{"compound": "4H-CSi", "system": "substitutional Cu impurity at the Si site (Cu(Si)), h configuration on the Si sublattice, M(q = -2) = 1 μ_B, M(q = -3) = 0 μ_B", "method": "DD-r2SCAN + one-dimensional multiphonon theory with HSE06 coupling", "remark": "such values missed their lab check badly, and real capture can be far faster", "σn(T = 300 K) for direct multiphonon capture of an electron at a defect of charge -2 [cm²]": 6.1e-20}
{"compound": "monoclinic HfO₂", "space_group": "P2₁/c", "system": "complex of a H interstitial defect and a N interstitial defect (Hᵢ–Nᵢ), total magnetic moment 1 μB for q = +1 and 0 μB for q = 0, metastable configuration at q = +1", "method": "HISS + one-dimensional multiphonon theory with HSE06 coupling", "remark": "one charge is never the lowest (negative U); the host also self-traps holes; from an extrapolated curve; such values missed their lab check badly, and real capture can be far faster", "direct non-radiative multiphonon capture cross-section for holes at 300 K, defect initially in charge state 0 [cm²]": 2.6e-15}
{"compound": "wurtzite GaN", "system": "complex of a substitutional Sn impurity at the Ga site and a vacant Ga site (Sn(Ga)–Va(Ga)), total magnetization (μB): 2 for q = 0, 1 for q = -1", "method": "r2SCAN + one-dimensional multiphonon theory with HSE06 coupling", "remark": "from an extrapolated curve; other routes probably dominate; such values missed their lab check badly, and real capture can be far faster", "direct non-radiative multiphonon capture cross-section for holes at 300 K, defect initially in charge state -1 [cm²]": 2.2e-16}
{"compound": "diamond cubic Si", "space_group": "Fd-3m", "system": "Y on Si's site, net spin 0 μB at charge +1 and 1 μB at charge 0", "method": "DD-r2SCAN + one-dimensional multiphonon theory with HSE06 coupling", "remark": "such values missed their lab check badly, and real capture can be far faster", "direct non-radiative multiphonon capture cross-section for holes at 300 K, defect initially in charge state 0 [cm²]": 3.3e-15}
{"compound": "bixbyite In₂O₃", "system": "interstitial O (Oᵢ), total magnetization (μB): 1 for q = +1, 0 for q = 0", "method": "HSE06 + one-dimensional multiphonon theory", "remark": "the host also self-traps holes; from an extrapolated curve; near or past the s-wave limit, so it only shows fast capture; such values missed their lab check badly, and real capture can be far faster", "direct non-radiative multiphonon capture cross-section for holes at 300 K, defect initially in charge state 0 [cm²]": 6.1e-15, "direct non-radiative multiphonon capture cross-section for holes at 150 K, defect initially in charge state 0 [cm²]": 9.6e-15, "direct non-radiative multiphonon capture cross-section for holes at 450 K, defect initially in charge state 0 [cm²]": 4.5e-15, "nonradiative hole capture coefficient at 300 K, direct multiphonon emission, for a centre initially in charge state 0 [cm³/s]": 3.2e-08, "Ea of the hole-capture cross-section σp(T) around 300 K (initial charge state q = 0) [eV]": -0.02}
{"compound": "InGaZnO₄ (indium gallium zinc oxide)", "space_group": "P2/m", "system": "substitutional S impurity at the O site (S(O)), ordered cation arrangement, at the O site with 1 Ga and 3 In nearest neighbours, mean distance 2.15 Å, net magnetization 0 μB in charge state +6 and 1 μB in charge state +5, metastable structure in charge state +6", "method": "HISS + one-dimensional multiphonon theory with HSE06 coupling", "remark": "it has rearranged away from the named sites; the same atoms are lower as another defect; one charge is never the lowest (negative U); an unsure charge correction; the carrier changes its orbital on the way; from an extrapolated curve; near or past the s-wave limit, so it only shows fast capture; such values missed their lab check badly, and real capture can be far faster", "σn(T = 300 K) for direct multiphonon capture of an electron at a defect of charge +6 [cm²]": 1.5e-12}
{"compound": "β-N₄Si₃", "space_group": "P6₃/m", "system": "substitutional Hf impurity at the Si site (Hf(Si)), total magnetization (μB): 0 for q = 0, 1 for q = -1", "method": "HISS + one-dimensional multiphonon theory with HSE06 coupling", "remark": "near or past the s-wave limit, so it only shows fast capture; such values missed their lab check badly, and real capture can be far faster", "σn(T = 300 K) for direct multiphonon capture of an electron at a defect of charge 0 [cm²]": 1.7e-14}
{"compound": "low quartz (O₂Si)", "system": "Au interstitial defect (Auᵢ), total magnetization (μB): 0 for q = +1, 1 for q = 0", "method": "HSE06 + one-dimensional multiphonon theory", "remark": "one charge is never the lowest (negative U); from an extrapolated curve; near or past the s-wave limit, so it only shows fast capture; such values missed their lab check badly, and real capture can be far faster", "σn(T = 300 K) for direct multiphonon capture of an electron at a defect of charge +1 [cm²]": 4e-13, "σn(T = 150 K) for direct multiphonon capture of an electron at a defect of charge +1 [cm²]": 4.7e-13, "σn(T = 450 K) for direct multiphonon capture of an electron at a defect of charge +1 [cm²]": 4e-13, "electron capture coefficient Cn at 300 K by direct multiphonon capture, initial charge state +1 [cm³/s]": 6.6e-06, "Eσ for electron capture near 300 K, initial charge state q = +1 [eV]": 0.00}
{"compound": "diamond-cubic Ge", "space_group": "Fd3̄m", "system": "Ni substitutional (Ni(Ge)), total magnetization (μB): 1 for q = -1, 2 for q = -2", "method": "DD-r2SCAN + one-dimensional multiphonon theory with HSE06 coupling", "remark": "the spin is unsure; from an extrapolated curve; other routes probably dominate; such values missed their lab check badly, and real capture can be far faster", "direct non-radiative multiphonon capture cross-section for holes at 300 K, defect initially in charge state -2 [cm²]": 6.4e-21}